First-principles data

Formula & Space group & System & Method & Remark & Result \\
\hline
MgO (magnesium oxide) & - & Mg vacancy, Q = +2, spin-2 state, approximately tetragonal D4h symmetry & r²SCAN on HSE06 geometries & HSE06, which gave the structure, may spread the hole too far & net spin on all the Mg atoms -0.09 electrons; net spin on all the O atoms 4.09 electrons \\
rutile O2Ti & P4_2/mnm & Mg replacing Ti, Q = -1, S = 1/2, point group ~Cs & PBEsol on HSE06 geometries & this charge is never the stable one & net spin on all the Mg atoms 0.00 electrons; net spin on all the O atoms 1.10 electrons; net spin on all the Ti atoms -0.09 electrons \\
Si & - & substitutional Mg impurity, q = +1, S = 3/2, approximately Td symmetry & PBEsol on HSE06 geometries & a mean over unlike nuclei or directions & net spin on all the Mg atoms 0.24 electrons; net spin on all the Si atoms 2.76 electrons \\
ZnO (zinc oxide) & - & Mg–vacancy defect pair (Mg_Zn–V_Zn), Q = -1, S = 1/2, point group ~Cs & r²SCAN on HSE06 geometries & - & net spin on all the Mg atoms 0.00 electrons; net spin on all the O atoms 0.91 electrons; net spin on all the Zn atoms 0.09 electrons \\
β-Si3N4 & P63/m & Mg on Si's site next to a vacancy of N, charge 0, spin 1/2, on the N site with 3 Si at a mean 1.73 Å, about Cs symmetry & HSE06 & this charge is never the stable one & net spin on all the Mg atoms 0.12 electrons; net spin on all the N atoms 0.34 electrons; net spin on all the Si atoms 0.54 electrons \\
α-quartz O2Si & P3_221 & Mg–vacancy defect pair (Mg_Si–V_O), q = +1, S = 1/2, approximately C1 symmetry & HSE06 & HSE06, which gave the structure, may spread the hole too far & net spin on all the Mg atoms -0.01 electrons; net spin on all the O atoms 1.02 electrons; net spin on all the Si atoms -0.01 electrons \\
rutile O2Sn & - & Mg replacing Sn, Q = -1, S = 1/2, point group ~Cs & PBEsol on HSE06 geometries & - & net spin on all the Mg atoms 0.00 electrons; net spin on all the O atoms 1.03 electrons; net spin on all the Sn atoms -0.03 electrons \\